cubic perovskite Rh3YB by r2SCAN → shear modulus μ 93 GPa, Young modulus 240 GPa
InGaN (In content 37.5%)/In0.0625Al0.8125Ga0.125N heterostructure, pseudomorphic on ZnO(0001) by HSE06 + SOC → barrier height for electrons going from In0.375Ga0.625N to In0.0625Al0.8125Ga0.125N 1.66 eV, calculated band gap of In0.375Ga0.625N 1.87 eV, calculated band gap of In0.0625Al0.8125Ga0.125N 4.21 eV